At the MACE-MPA-0 (machine-learned potential) level, Ga₃AlSbAs₃ (Pmm2, #25) shows a B0 of 59 GPa.